r2SCAN meta-GGA predicts that TaN (P-62m) has a net magnetic moment of 0.00 μB/atom.
r2SCAN meta-GGA predicts that LaNi3Rh2 (Cmmm) (remark: the magnetic order is undecided) has a net magnetic moment of 0.00 μB/atom.
r2SCAN meta-GGA predicts that zinc-blende MgSe (F4̄3m, cubic) has a net magnetic moment of 0.00 μB/atom.
r2SCAN meta-GGA gives Pd2PtCu (Cmmm) a net magnetic moment of 0.00 μB/atom.